compound & case & method & Mg–NH3 bond length [Å] & min. Mg–water bond length [Å] & longest Mg–O(H2O) bond [Å] \\
\hline
Mg(NH3)(H2O)5²⁺ (aq) & octahedral, S = 0 & B3LYP-D4/C-PCM with no outer waters & 2.158 & 2.093 & 2.101 \\